{"compound": "Mo((CH3)3CN)2(N(CH3)2)2* → Mo((CH3)3CN)2(CH3NCH2)(N(CH3)2)* + H* on Mo(321) at an O precoverage of 7.8 nm⁻²", "system": "periodic surface cell of 1.67 square nanometres", "method": "rev-vdW-DF2", "remark": "this method missed its lab check on clean surfaces' barriers; the layer rearranges into a higher form than its reference, and a lower one may exist; the clean surface's value is doubtful", "transition-state destabilization relative to the clean surface, both energies referenced to the gas (positive = less stable) [eV]": 2.36}
{"compound": "amorphous In-Ga-O with In:Ga = 1:5", "system": "O atom (bonded to 1 In and 2 Ga at 1.82 to 2.13 Å) (the highest in coupling of 3 such), pristine, quenched model 8", "method": "r²SCAN with semicore states", "remark": "such values missed their lab check; a learned potential made the glass", "oxygen-17 quadrupolar coupling C_Q [MHz]": 6.45}
{"compound": "free-standing (110) slab of tetragonal (P42/nmc) HfO2 with 6 cation layers", "system": "indices for (a, b, c) = (3.6, 3.6, 5.2) Å, 2 NH3(ads) per 26 Å² on each side", "method": "HSE06 on r²SCAN+rVV10 geometries", "remark": "this method missed its lab check; it may have no barrier to the lower form; sensitive to the arrangement of H; only metastable; the k-mesh can miss a band edge", "IE from the bulk valence band edge (two-face mean) [eV]": 6.20}
{"compound": "α-PbO2-type TiO2 with 2 Mg and 4 Sb both substituting for Ti per 12 formula units", "system": "fully optimized lattice, most stable atomic arrangement found", "method": "DFT-PBEsol", "remark": "the same calculation in r2SCAN+rVV10 missed its lab check; these methods wrongly put other TiO2 phases below rutile; the α-PbO2-type cell's phonons weren't tested", "relative phase energy E − E(rutile) [meV per formula unit]": 11.4}
{"compound": "gas-phase reaction TiBr3F + HF → TiBr2F2 + HBr", "method": "PBE0-D3(BJ)//ωB97X-D3(BJ)", "remark": "the same calculation in ωB97M-V missed its lab check on transition metals' reaction enthalpies", "ΔrH(298 K) [kJ/mol]": -19.9}
{"compound": "ordered AlSb0.75As0.25", "space_group": "P-43m, cubic", "system": "Si_Sb defect, atomically ordered alloy, each species in equilibrium with its pure elemental phase", "method": "r²SCAN+rVV10 with HSE06 band edges", "remark": "not checked against measurements", "formation energy with the Fermi level at midgap [eV]": 1.03, "ground-state defect charge for EF − EV = Eg/2 [e]": -1}
{"compound": "the reaction 5 MoI4(g) + 3 SiCl4(g) + 6 H2(g) → Mo5Si3(s) + 10 I2(g) + 12 HCl(g)", "method": "optB88-vdW//rev-vdW-DF2", "remark": "this method missed its lab check, putting depositions too far uphill", "E_elec(products) − E_elec(reactants) [eV]": 12.69, "ΔG_rxn (200 °C, each gas at 1 bar) [eV]": 7.86, "ΔG_rxn (300 °C, each gas at 1 bar) [eV]": 6.89, "ΔG_rxn (400 °C, each gas at 1 bar) [eV]": 5.94}
{"compound": "vapor-phase oxidative addition (OA) step Ru(CH2CHCH2)2 + Si2H6 → Ru(CH2CHCH2)2(SiH3)2", "method": "PBE0-D3(BJ)//ωB97X-D3(BJ)", "remark": "the same calculation in ωB97M-V missed its lab check on activation energies", "enthalpy of the singlet transition state for step 2 of 2 relative to the separated reactants at 298 K [kJ/mol]": -129.2}
{"compound": "surface reaction cyclo[CCHCHCHCH]* → CHCHCHCHC* over the Al/Ru-terminated (110) plane of RuAl", "method": "r²SCAN+rVV10//rev-vdW-DF2", "remark": "not checked against measurements; the slab's lower magnetic state isn't used", "reaction energy E_rxn, non-interacting separate adsorbates [eV]": -0.28}
{"compound": "amorphous Ga2O3", "system": "Ga atom (neighbours O at 1.84, 1.89, 1.91, 1.94 and 2.12 Å; nearest metal Ga at 2.84 Å; 1.95 Å from the defect) at an O vacancy (charge +2; the missing O was bonded to 3 Ga; nearest metals Ga at 1.9 Å, Ga at 1.9 Å, Ga at 2.0 Å, Ga at 3.1 Å and Ga at 3.2 Å)", "method": "LAK ΔSCF on r²SCAN geometries", "remark": "not checked against measurements; a learned potential made the glass; without the cell's charged background, about 0.2 eV higher per unit of positive charge", "Ga 2p core-level shift (CLS) from the mean Ga binding energy in the pristine film [eV]": 0.38}
{"compound": "monoclinic O2Zr", "space_group": "P21/c, monoclinic", "system": "La_Zr-Cl_O associate, charge +1, spin 1/2, on the O site with 3 Zr at a mean 2.09 Å, about C1 symmetry, nucleus: O with 4 Zr at 2.17 to 2.28 Å, 2.8 Å from the atom with the most spin", "method": "r²SCAN on HSE06 geometries", "remark": "this charge is never the stable one", "¹⁷O CQ [MHz]": -0.96, "integrated spin magnetization in the atom's Voronoi volume [electrons]": 0.028}
{"compound": "amorphous In-Zn-O with In:Zn = 1:3", "system": "O atom (neighbours Zn at 1.91 Å (which has 4 O), Zn at 1.94 Å (3 O), Zn at 2.00 Å (3 O), In at 2.16 Å (5 O); 2.59 Å from the defect) at an O vacancy holding one H (charge +1; as H on metal; the missing O was bonded to 1 In and 3 Zn; nearest metals Zn at 2.0 Å, Zn at 2.1 Å, In at 2.4 Å, Zn at 2.8 Å and Zn at 3.4 Å)", "method": "HSE06 ΔSCF on r²SCAN geometries", "remark": "not checked against measurements; a learned potential made the glass; without the cell's charged background, about 0.2 eV higher per unit of positive charge", "O 1s core-level shift (CLS) from the mean O binding energy in the pristine film [eV]": 0.31}
{"compound": "amorphous Ga-Zn oxide (Ga:Zn = 5:1)", "system": "O atom (bonded to 2 Ga and 1 Zn at 1.87 to 1.92 Å), defect-free, quenched sample 4", "method": "r²SCAN with semicore states", "remark": "such values missed their lab check; a learned potential made the glass", "oxygen-17 quadrupolar coupling C_Q [MHz]": 5.34}
{"compound": "hexagonal La2O3", "space_group": "P-3m1, trigonal", "system": "O_i-Si_La associate, charge +2, spin 1/2, about Cs symmetry, nucleus: La with 7 O at 2.33 to 2.69 Å, 3.55 Å from the atom with the most spin", "method": "DFT-HSE06", "remark": "the isotropic part lacks core polarization", "smallest-magnitude principal value of the ¹³⁹La hyperfine tensor [MHz]": 12.7, "¹³⁹La A-tensor principal component (intermediate in magnitude) [MHz]": 12.8, "largest-magnitude principal value of the ¹³⁹La hyperfine tensor [MHz]": 45.4}
{"compound": "the reaction Al(CH3)2* → Al(CH3)* + CH3* on Rh(100)", "method": "r²SCAN+rVV10//rev-vdW-DF2", "remark": "the same calculation in rev-vdW-DF2 missed its lab check; the saddle is mainly another motion than the bond's breaking", "activation energy (Ea) relative to the adsorbed reactant state [eV]": 0.06}
{"compound": "bare W(110)", "system": "intact adsorbed NEt3, coverage 0.88 per nm²", "method": "r²SCAN on r²SCAN+rVV10 geometries", "work function of the adsorbate-covered surface [eV]": 3.46}
{"compound": "substitutional Cu on the Si sublattice at the B20 CoSi(001)/Ta-terminated WC-type TaN(0001) coincidence interface", "system": "solute on an Si site, 1.1 Å from the interface, 1.54 nm²/solute, 8:21 matched surface cells, rotated 0°, TaN strained by -0.5%/-1.5%", "method": "DFT-r2SCAN", "remark": "not checked against measurements; an idealized interface, with no sites tried inside the TaN; r2SCAN probably overstates its magnetism; the host has moments that may be an artifact; the interface was relaxed in a higher electronic state", "solute segregation energy, referenced to a substitutional site in bulk CoSi (negative values favour segregation) [eV]": -0.59}
{"compound": "amorphous In-Ga-O with In:Ga = 1:1", "system": "O atom (bonded to 2 In and 1 Ga at 1.92 to 2.15 Å), pristine, quenched model 6", "method": "r²SCAN with semicore states", "remark": "such values missed their lab check; a learned potential made the glass", "oxygen-17 quadrupolar coupling C_Q [MHz]": 3.84}
{"compound": "Al(111) (clean surface)", "system": "Cl atom (in Cl5Si2; bonded to Si; one of 4 alike) of reacted Si2Cl6 (split into Cl5Si2 (on Al) and Cl (on Al)), surface concentration Γ = 0.91 nm⁻²", "method": "r²SCAN on r²SCAN+rVV10 geometries", "remark": "other products may be lower; a charge-transfer final state, so the main line may lie higher", "Bader charge on Cl in the core-hole state, including the charge of the hole [e]": -0.05, "gain in QTAIM electron population of the adsorbate due to the core hole (exaggerates the charge transfer)": 0.59}
{"compound": "amorphous indium gallium zinc oxide with an atomic ratio of In:Ga:Zn = 5:1:6", "system": "O atom (bonded to 2 In and 1 Ga; 3.83 Å from the defect) at an O vacancy holding one H (charge -1; as H on metal; the missing O was bonded to 2 In and 2 Zn; nearest metals Zn at 2.0 Å, In at 2.0 Å, Zn at 2.2 Å, In at 2.4 Å and Zn at 3.1 Å)", "method": "LAK on r²SCAN geometries", "remark": "such values missed their lab check; a learned potential made the glass; it may ionize in a larger cell; metals trap two of the electrons, and in HSE06 such forms are almost never as stable as charge +1", "oxygen-17 quadrupolar coupling C_Q [MHz]": 4.30}
{"compound": "a-ZrO2/a-Al2O3 interface with a nearby oxygen vacancy", "system": "depth in a-ZrO2 = 1.8 Å, relative to interface 1", "method": "DFT-HSE06", "remark": "one site in one model; the glass itself may hold the carrier; this method missed its lab check", "Fermi level above the amorphous ZrO2 VBM at which charge states +1 and 0 have equal formation energy [eV]": 4.55}
{"compound": "SiHI2 adsorbed on Ni/Si-terminated NiSi(111) precovered with 1.9 dmap per nm²", "system": "1.54 nm² cell, dmap: 1-dimethylamino-2-propoxide", "method": "optB88-vdW//rev-vdW-DF2", "remark": "the same calculation in rev-vdW-DF2 missed its lab check on clean surfaces; an adsorbed state may be short-lived; the layer has a lower arrangement that the search missed; the clean surface's cell may differ in width", "coverage-induced change in adsorption energy from the clean surface (positive if weaker) [eV]": -0.11}
{"compound": "hydroxylated α-Al2O3(0001) slab carrying 15.3 bridging OH groups per square nanometre", "system": "reaction O-GaMe2* + H2O → O-GaMe(OH)* + CH4 (co-reactant's ligand exchange; following O-H* + GaMe3 → O-GaMe2* + CH4; the grafted Ga is bonded to one O and one OH of the surface), computational cell spanning 1.37 nm^2", "method": "r²SCAN+rVV10", "TS bond length of the new H-C bond [angstrom]": 1.44, "TS bond length of the new Ga-O bond [angstrom]": 2.00, "TS bond length of the scissile O-H bond [angstrom]": 1.24, "TS bond length of the scissile Ga-C bond [angstrom]": 2.27, "lower bound for the imaginary frequency ν‡ at the saddle point [cm-1]": 1305}
{"compound": "amorphous indium gallium zinc oxide with an atomic ratio of In:Ga:Zn = 1:3:6", "system": "Zn atom (neighbours O at 1.90, 2.17 and 2.17 Å; H at 1.57 Å; nearest metal Zn at 2.82 Å; 1.57 Å from the defect) at interstitial H (charge -1; as H on metal; nearest metals Zn at 1.6 Å, Zn at 1.8 Å, Ga at 2.5 Å, Zn at 3.1 Å and In at 3.2 Å)", "method": "LAK ΔSCF on r²SCAN geometries", "remark": "not checked against measurements; a learned potential made the glass; usually not the lowest form at this charge; without the cell's charged background, about 0.2 eV higher per unit of positive charge", "Zn 2p core-level shift (CLS) from the mean Zn binding energy in the pristine film [eV]": 0.27}